According to r2SCAN meta-GGA, Pt3In2Si (Cmcm, #63) has a theoretical electronic band gap E_g with SOC included of 0.00 eV. According to r²SCAN shifted to the HSE06 gap, K2AuO2 (I4/mmm, #139) has a long-wavelength index of refraction of 2.06, a high-frequency dielectric constant ε_∞ of 4.24, a refractive index n (λ = 589 nm) of 1.73, an optical birefringence (λ → ∞) of 0.633, a refractive-index anisotropy at 589 nm of 0.957 and a direct absorption edge (α = 1 μm⁻¹) of 1.73 eV. According to r²SCAN+SOC, SrBi2Ta2O9 (Aea2) has a SOC-induced valence-band spin splitting of 7 meV, a spin splitting of the conduction band of 5 meV and a spin-splitting parameter α of the conduction band of 0.22 eV Å. At the r²SCAN+U level, Rb2KNp2O7 (P-1) shows a cell volume per atom of 18 A^3/atom. According to r²SCAN+rVV10, LaInTe2 (R3m, #160) has an electron eff. mass (ab plane) of 0.67 m_e and a conduction-band effective mass along c of 0.59 m_e. According to r2SCAN meta-GGA, Sr2Al7 (P-3m1) has a real permittivity ε′ at 633 nm of -10 and an imaginary relative permittivity (2nk) at 633 nm of 32. According to r2SCAN meta-GGA, La5CoIn (P4/mmm, #123) has a largest local spin moment inside an integration sphere of 1.27 μ_B. According to r²SCAN+rVV10, FrSnS3 (P-1, #2) has an energy spacing of the two uppermost valence bands of 0.21 eV. According to r2SCAN meta-GGA, Ni2ZnGe (P4/mmm) has a G of 43.3 GPa, a Young's modulus of elasticity of 120 GPa, a Poisson ratio (ν) of 0.38, a calculated density of 8.95 g cm⁻³, a bulk modulus of elasticity of 174 GPa and a universal anisotropy factor A_U of 6.3. According to r2SCAN meta-GGA, Zr2Ni4InAl (P-3m1, #164) has an average atomic basin volume of zirconium from Bader analysis of 13.9 Å3, an average atomic basin volume of nickel from Bader analysis of 16.7 Å3, an average atomic basin volume of indium from Bader analysis of 17.8 Å3 and an average atomic basin volume of aluminum from Bader analysis of 9.2 Å3. At the r2SCAN meta-GGA level, Zr8Sn4CN3 (P-3m1, #164) shows a real permittivity ε′ at 633 nm of 3.4 and an imaginary relative permittivity (2nk) at 633 nm of 17. According to r2SCAN meta-GGA, SrRh (Cmcm) has a 4d-projected local density of states at the Fermi level per eV per strontium atom of 0.22 and a 4d-projected local density of states at the Fermi level per eV per rhodium atom of 0.75.